Crystal, Space group, Case, Functional, Remark, Result
polar orthorhombic HfO₂, Pca2₁, F at the O position adjacent to H in an interstitial position, r2SCAN, -, "binding energy Eb (F_O⁺¹ + Hᵢ⁺¹ ⇌ (F_O-Hᵢ)⁺², positive if bound) -0.10 eV; binding energy Eb (F_O⁺¹ + Hᵢ⁻¹ ⇌ (F_O-Hᵢ)⁰, positive if bound) 0.39 eV; binding energy Eb (F_O⁻¹ + Hᵢ⁻¹ ⇌ (F_O-Hᵢ)⁻², positive if bound) 0.74 eV"
monoclinic ZrO2, P21/c, Ge on Zr's site next to a vacancy of Zr, HSE06, the host may rearrange around Ge_Zr–v_Zr(-2); the host may rearrange around v_Zr(-2); v_Zr can rearrange into a lower defect, "binding energy Eb (Ge_Zr⁰ + V_Zr⁻² ⇌ (Ge_Zr-V_Zr)⁻², positive if bound) 0.97 eV"